Compound; Case; Functional; Remark; Result
SiH2(NHtBu)2 adsorbed on TiN(111), with a full layer of O in the places of the next N; coverage 0.68 per nm², intact; rev-vdW-DF2; "an idealized termination; at best metastable, as a reacted form is lower in r2SCAN+rVV10; a bond of the surface opens"; shortest bond from adsorbate N to surface Ti 2.13 Å
NF3 on clean C54-TiSi2(001); adsorbed without dissociation, 0.64/nm²; r2SCAN+rVV10; "the thin slab distorts; the surface is metastable, as it has a lower form; at best metastable, as a reacted form is lower in r2SCAN+rVV10"; "shortest bond from adsorbate N to surface Ti 2.37 Å; largest change in F-N bond length on adsorption 0.015 Å"